[DFT (LDA)] tetragonal ZrVSi (#129), lattice parameters set to NbVSi values: density of states within about 0.2 eV of the Fermi level = 0.443 states/eV per atom
[DFT (LDA)] hexagonal Sc₄SnB₂Se (#187): density of states within about 0.2 eV of the Fermi level = 0.624 states/eV per atom
[DFT-HSE06] rhombohedral SrRh₂Zn (#166): density of states within about 0.2 eV of the Fermi level = 0.396 states/eV per atom, mean Fermi velocity = 4.483 10⁵ m/s
[rVV10] trigonal TiPtS₃Se (#156), (0001)-plane biaxial strain: -1.6%: density of states within about 0.2 eV of the Fermi level = 0.241 states/eV per atom, energy relative to the unstrained cell = 5.090 meV/atom, mean in-plane stress, positive in tension = -2.526 GPa